According to HSE06, SrPtH4 (Immm) (+1.12% shear strain between [001] and [100]) has an electron effective mass m* of 0.30 mₑ. According to DD-r2SCANH, MgLi2TiS4 (No. 121) has a calculated Eg (direct) of 4.161 eV. At the LDA level, MgLa2CrO6 (No. 148) (under biaxial strain of +1.6% in the (0001) plane) shows a cell volume per atom of 11 Å³/atom. According to r2SCAN+D3(BJ), BaIn2O4 (No. 166) (at the lattice parameters of BaBi2O4) has an electron effective mass m* of 0.36 mₑ.